Computed values

r2SCAN run on SrB2Se4 [No. 14] finished: distance between the nearest boron and selenium atoms = 2.02 Å, distance between the nearest strontium and selenium atoms = 3.11 Å
r²SCAN+rVV10 run on C8H8F4I2N2 [No. 14] finished: distance between the nearest carbon and hydrogen atoms = 1.09 Å, distance between the nearest carbon and nitrogen atoms = 1.15 Å, distance between the nearest carbon and fluorine atoms = 1.34 Å, distance between the nearest carbon and iodine atoms = 2.17 Å
r2SCAN run on Pb2VO2F5 [P-1] finished: distance between the nearest vanadium and oxygen atoms = 1.64 Å, distance between the nearest vanadium and fluorine atoms = 1.87 Å, distance between the nearest lead and fluorine atoms = 2.34 Å
r2SCAN run on Nb2MoRh [P4/mmm] finished: distance between the nearest niobium and molybdenum atoms = 2.75 Å, distance between the nearest niobium and rhodium atoms = 2.79 Å
r2SCAN run on Sr7Ca2Al3O12F3 [No. 1] finished: distance between the nearest aluminum and oxygen atoms = 1.76 Å, distance between the nearest calcium and oxygen atoms = 2.32 Å, distance between the nearest calcium and fluorine atoms = 2.42 Å, distance between the nearest strontium and oxygen atoms = 2.42 Å, distance between the nearest strontium and fluorine atoms = 2.45 Å
r²SCAN+U run on CrHfNbO6 [No. 102] finished: distance between the nearest niobium and oxygen atoms = 1.97 Å, distance between the nearest chromium and oxygen atoms = 1.99 Å, distance between the nearest hafnium and oxygen atoms = 2.05 Å
r2SCAN run on Ba3Ga4Ge2 [No. 12] finished: first-neighbor distance r(Ga–Ga) = 2.47 Å, distance between the nearest gallium and germanium atoms = 2.54 Å, distance between the nearest barium and gallium atoms = 3.52 Å, distance between the nearest barium and germanium atoms = 3.54 Å
r2SCAN run on Ce5YN6 [No. 12] finished: distance between the nearest yttrium and nitrogen atoms = 2.49 Å, distance between the nearest cerium and nitrogen atoms = 2.51 Å
r2SCAN run on Pd3Cu4Ag [No. 139] finished: distance between the nearest palladium and copper atoms = 2.57 Å, distance between the nearest copper and silver atoms = 2.61 Å
r2SCAN run on Ni4Pd5 [Immm] finished: distance between the nearest nickel and palladium atoms = 2.55 Å
r2SCAN run on KOsTeO6 [P312] finished: distance between the nearest tellurium and oxygen atoms = 1.95 Å, distance between the nearest osmium and oxygen atoms = 1.96 Å, distance between the nearest potassium and oxygen atoms = 2.74 Å
r2SCAN run on Au8In3 [C2/m] finished: first-neighbor distance r(Au–Au) = 2.87 Å, distance between the nearest gold and indium atoms = 2.90 Å